Computed values

hexagonal ZrO(11-20) slab, outermost layer 2 O, subsurface O and, on the other side, outermost layer 3 Zr, subsurface O / r2SCAN / avg. surface energy γ<sub>s</sub> 1.77 J/m² / average isotropic surface stress (positive = tensile) 3.5 N/m